Calculated properties

r2SCAN+rVV10 gives ClF3 adsorbed on bare Pd(111) (coverage 0.95 per nm², reacted: split into Cl (on Pd) and 3 × F (on Pd), 3 Cl-F bonds opened) a minimum Cl-Pd distance between adsorbate Cl and surface Pd of 2.40 Å and a minimum F-Pd distance between adsorbate F and surface Pd of 2.13 Å.